Formula; Space group; System; Theory; Remark; Result
CaMg; Pm-3m; -; DFT-PBEsol; -; resistivity ρ at 300 K 9.2 uOhm cm
AlCu₂Ti; Fm-3m; -; DFT-PBEsol; -; "electron-phonon coupling strength λ 0.282; 300 K electron mean free path 7.052 nm"
AlCoMnTa; F-43m; at 1.5 GPa; WC; doubtful: the gap is so narrow that the bands may be crossed or inverted; calculated E_gap 0.13 eV
ScLuCS; R3m; -; optB88-vdW; doubtful: it includes the strain energy of another functional's geometry; formation enthalpy -1.53 eV atom⁻¹
In5PN2Sb2; C2/m; -; DFT-PBEsol; -; formation enthalpy 0.23 eV atom⁻¹
Ga₄In₃P₆As; R3m; -1.5% biaxial strain in the (0001) plane; MACE-MPA-0+D3(BJ) (machine-learned potential); -; wavenumber of the lowest-lying optical phonon at the Brillouin zone centre (negative if imaginary) 31.79 cm-1
ZnMgO₂; Cmmm; +1.5% biaxial strain in the (001) plane; MS1; -; atomic volume 12.8 Å³/atom
Mo₂ZrS₈; C2/m; -; rVV10; -; formation enthalpy -0.68 eV atom⁻¹
rock-salt magnesium telluride; -; -; DFT-r2SCAN; -; "Tr(κ_L)/3 at room temperature 4.934 W m-1 K-1; average κ_L at room temperature (isotopically pure) 5.018 W m-1 K-1"
Na2PbGeSe4; Cm; +2.25% biaxial strain in the (010) plane, other dimensions held; DFT-HSE06; -; calculated E_gap 2.21 eV
Sc₂S₂Te; P-3m1; -; DFT (LDA); -; directional harmonic mean hole mass ⟨1/m_h*⟩⁻¹ 0.276 mₑ
ZrSSe; P2₁/m; -0.75% biaxial strain in the (100) plane; optPBE-vdW; -; atomic volume 25.0 Å³/atom
B₃N₂P; C222; -; PET-MAD-S 1.6 (machine-learned potential); -; formation enthalpy -0.52 eV atom⁻¹
Hg₂Cd₃SeTe₄; R3m; -1.6% biaxial strain in the (10-10) plane; DFT-HSE06; -; atomic volume 33.5 Å³/atom
AlBNP; Pmm2; -3% biaxial strain in the (010) plane; DFT-HSE06; doubtful; strain-induced change in total energy 15.76 meV per atom
FeCrV₄; P4/mmm; -; PBEsol+DMFT; -; "maximum dynamically screened moment of a d shell in the paramagnetic state 0.225 μB; maximum instantaneous local moment of a d shell 1.927 μB; mass enhancement m*/m 1.280"
PdSi₂; Fm-3m; on the lattice of NiSi2; DFT (LDA); -; wavenumber of the lowest-lying optical phonon at the Brillouin zone centre (negative if imaginary) 369.5 cm-1
V₂TaC; P6₃/mmc; -; optB88-vdW; doubtful: it includes the strain energy of another functional's geometry; formation enthalpy -0.30 eV atom⁻¹
AlGaTlP₃; P3m1; -; DFT-HSE06; -; calculated E_gap 1.34 eV
kesterite CZTS; -; +3% uniaxial strain along [001]; DFT-HSE06; -; wavenumber of the lowest-lying optical phonon at the Brillouin zone centre (negative if imaginary) 76.23 cm-1
LaSrSi₂; Pmc2₁; -; DFT-PBEsol; -; "DOS within ~0.2 eV of E_F 0.799 states/eV per atom; arithmetic mean of the Voigt and Reuss shear moduli 38.41 GPa; aggregate Young's modulus Y (VRH) 94.93 GPa; Poisson's ratio (Voigt–Reuss–Hill average) 0.236; aggregate compressional wave velocity V_P 4.910 km s⁻¹; S-wave velocity of the polycrystalline material 2.887 km s⁻¹"
Zn₂IrY₃; P4/mmm; -; BLYP; -; DOS within ~0.2 eV of E_F 0.681 states/eV per atom
Hf2Pd3PtAu2; C222; -; DFT-PBEsol; -; "aggregate compressional wave velocity V_P 4.437 km s⁻¹; S-wave velocity of the polycrystalline material 2.299 km s⁻¹; θ_D^el 302.8 K"
Pt₃V₂; I4/mmm; -; DFT-r2SCAN; -; "DOS within ~0.2 eV of E_F 0.638 states/eV per atom; arithmetic mean of the Voigt and Reuss shear moduli 127.8 GPa; aggregate Young's modulus Y (VRH) 329.1 GPa; elastic constant C11 538.7 GPa; elastic constant C12 87.60 GPa; elastic constant C13 163.4 GPa"